Simulation summary

- low-density a-InGaZnO₄ (ρ = 5.24 g/cm³), O atom (bonded to 2 In and 2 Zn; 2.84 Å from the defect) at interstitial H (charge -1; as H on metal; nearest metals In at 1.8 Å, In at 1.9 Å, Zn at 2.8 Å, Zn at 3.0 Å and Zn at 3.3 Å): LAK on r²SCAN geometries (remark: such values missed their lab check; a learned potential made the glass; usually not the lowest form at this charge; includes a lasting rearrangement of the glass) oxygen-17 quadrupolar coupling C_Q 2.18 MHz